[r²SCAN+rVV10] amorphous-phase WO3, reaction W-O + H2S → W-SH + H-O of one molecule with one W-O bond, at one 1.7 Å bond picked for a low product, with the attacked W bonded to 4 O, and the leaving O to 1 W, with the molecule beside it, before it reacts (remark: a learned potential made the glass; other bonds change too; its cells are open ones, with large voids): q_Bader(attacked W) = 2.87 e, leaving O Bader charge = -0.81 e, Bader charge q of the S from the incoming molecule = 0.11 e, transferred-H Bader charge = 0.05 e